First-principles data

According to r2SCAN+D3(BJ), a sheet of 2H beta-gallium selenide (1 layer) has a cleaving energy of 0.26 J/m2.

At the PBE level, B at a substitutional site in a sheet of carbon (5.56% B) (remark: doubtful: the moment doesn't fit the electron count, so bands are partly filled on this k-mesh) shows a net μ<sub>spin</sub> per cell of 0.556 Bohr magnetons and a maximum local spin moment of 0.030 Bohr magnetons.

At the PBE+D3(BJ) level, a sheet of Al2SeS (space group R3m) (1 layer) shows a formation enthalpy of -0.73 eV per atom.

At the PBE level, Ti2TaWCo8 (space group P3m1) shows a calculated band gap E<sub>g</sub> of 0.00 eV.

According to MACE-MPA-0 (machine-learned potential), an As-on-S substitution (next to 3 Ge and 3 Sc) in Sc<sub>2</sub>Ge<sub>2</sub>S<sub>5</sub> (space group P-3m1) (1 in 20) (remark: doubtful: it includes the strain energy of another functional's geometry) has an energy of substitution of 1.13 eV.

According to PBE, an O-on-N substitution in hafnium tungsten nitride HfWN<sub>2</sub> (space group P-6m2) (25% O) has a lattice constant a of 2.938 Å and a lattice parameter c of 6.108 Å.

According to mBJ, the scandium aluminum oxide ScAl<sub>3</sub>O<sub>6</sub> (space group P-3m1) has a calculated maximum gap around the Fermi energy of 5.527 eV and a calculated energy separation between the highest filled and lowest empty states of 5.527 eV.

At the mBJ level, the lutetium indium aluminum oxide Lu<sub>3</sub>InAl<sub>4</sub>O<sub>12</sub> (space group R3) shows a harmonic average of the effective mass of holes over crystal directions of 2.442 mₑ.

According to BLYP, a (001) film of tantalum monoboride (about 8 Å thick, with Mo for the outermost Ta) has a work function Φ of 3.78 eV.

At the PBEsol level, a Cl-on-S substitution (next to 3 Ta) in tantalum molybdenum sulfide TaMoS<sub>4</sub> (space group P-6m2) (under -1% of biaxial strain in the (0001) plane, 6.25% Cl) shows a mean density of states in a window of roughly ±0.4 eV centred on E<sub>F</sub> of 0.241 states/eV per atom.

According to PBE, a neutral interstitial H atom in bismuth ruthenate (space group I4<sub>1</sub>/amd) (44-atom cell, from the pure elements) (remark: doubtful: it includes the strain energy of another functional's geometry) has a formation energy of 0.59 eV.

At the PBEsol level, Fe3CoNi4 (space group Pm) shows a cell volume per atom of 10.7 A^3/atom.

At the PBE+D3(BJ) level, 2H-tin disulfide (space group P-3m1) shows a cell volume per atom of 22.5 A^3/atom.

At the PBE level, a (100) slab of In<sub>2</sub>BP<sub>2</sub>As (space group I-4m2) (5.7 Å film) (remark: doubtful: it includes the strain energy of another functional's geometry) shows a surface energy of 0.43 J/m2.

At the PBE level, a Pb-on-In substitution in a sheet of indium monotelluride (5.56% Pb) (remark: doubtful) shows a net μ<sub>spin</sub> per cell of 0.500 Bohr magnetons and a maximum local spin moment of 0.066 Bohr magnetons.

At the GFN1-xTB (tight binding) level, a sheet of NbW<sub>2</sub>S<sub>3</sub>Se<sub>3</sub> shows a mean density of states in a window of roughly ±0.4 eV centred on E<sub>F</sub> of 0.446 states/eV per atom.

According to PBEsol, ordered W<sub>0.5</sub>Mo<sub>0.5</sub>N (space group P6<sub>3</sub>/mmc) has a mean density of states in a window of roughly ±0.4 eV centred on E<sub>F</sub> of 0.371 states/eV per atom.

According to LDA, As substituting for S (site 1 of 2) in a sheet of Hf3S5Se (20% As) (remark: doubtful) has a net μ<sub>spin</sub> per cell of 0.356 Bohr magnetons and a maximum local spin moment of 0.157 Bohr magnetons.

At the PW91 level, a neutral Te vacancy (VTe) (site 1 of 2) in Ge₄SSeTe₂ (space group #6) (relative to the pure elements, supercell of 32 atoms) (remark: doubtful: it includes the strain energy of another functional's geometry) shows a formation energy of 1.82 eV.

According to LDA, a neutral Sb-on-As antisite defect in In<sub>6</sub>P<sub>3</sub>As<sub>2</sub>Sb (space group P-4m2) (24-atom cell, from the pure elements) (remark: doubtful: it includes the strain energy of another functional's geometry) has a formation energy of 0.32 eV.

According to LDA, a (010) slab of Ge<sub>2</sub>N<sub>2</sub>O (space group Cmc2<sub>1</sub>) (8.7 Å film) (remark: doubtful: it includes the strain energy of another functional's geometry) has a surface energy of 1.75 J/m2.

At the LDA (VWN) level, AsP (space group R3m) (remark: doubtful: it includes the strain energy of another functional's geometry) shows a ΔE<sub>mix</sub> vs. R-3m As and R-3m P of 50.32 meV/atom.

At the LDA level, a neutral C vacancy defect in NaH<sub>2</sub>AlCO<sub>5</sub> (space group Imma) (40-atom cell) shows a calculated maximum gap around the Fermi energy of 3.501 eV and a calculated energy separation between the highest filled and lowest empty states of 3.501 eV.

At the PBEsol level, a (010) film of tantalum tungsten silicide TaWSi<sub>4</sub> (about 8 Å thick ({001} on the underlying tetragonal axes), with Ge for the outermost Si) (remark: doubtful) shows a mean density of states in a window of roughly ±0.2 eV centred on E<sub>F</sub> of 0.441 states/eV per atom.

According to PBEsol+D3, a neutral Cl vacancy in monoclinic KO3Cl (space group P21/m) (40-atom cell) has a net μ<sub>spin</sub> per cell of 1 Bohr magnetons and a maximum local spin moment of 0.379 Bohr magnetons.

According to PBE+D3(BJ), a (101) slab of bismuth oxytelluride (space group I4/mmm) (11.3 Å film) has a surface energy of 0.79 J/m2.

At the r2SCAN level, a (100) slab of tetragonal yttrium dicarbide (3.6 Å film) (remark: doubtful) shows a mean density of states in a window of roughly ±0.2 eV centred on E<sub>F</sub> of 0.333 states/eV per atom.

At the PBEsol level, the (10-10) surface of CoAl (space group R-3m) (6.2 Å film) shows a mean NN distance of 2.405 Å, an extent of the slab's atomic coordinates along the surface normal of 5.087 Å and a min. internuclear distance of 2.393 Å.

According to r2SCAN, AlInGaPSb2 (space group P21) has a lattice constant a of 6.071 Å, a unit cell dimension b of 6.062 Å and a lattice parameter c of 9.546 Å.

According to r2SCAN, a neutral In vacancy defect in zincblende indium antimonide (32-atom cell, In-rich) has a formation energy of 2.96 eV.

According to PBEsol, an In-on-Ti substitution (site 1 of 2) in BST50 (space group P4mm) (1 in 8) has a lattice constant a of 3.988 Å, a lattice parameter c of 7.946 Å, a mean dopant-site bond length (CN = 6) of 2.117 Å and a change in cell volume per atom of 2.706 %.

According to PBE, a (010) slab of titanium dioxide (space group Pnma) (7.5 Å film) has a mean NN distance of 1.826 Å, an extent of the slab's atomic coordinates along the surface normal of 6.081 Å and a min. internuclear distance of 1.820 Å.